Compound & Space group & Method & Mean distance from the Pd site to its 12 nearest neighbours [Å] \\
\hline
MnFe$_{2}$PtPd$_{2}$ & C2/m & PBEsol & 2.689 \\
TaPd$_{7}$ & C2/m & r2SCAN & 2.780 \\
CoPdFe$_{6}$Pt$_{2}$Ni$_{6}$ & Cm & PBEsol & 2.588 \\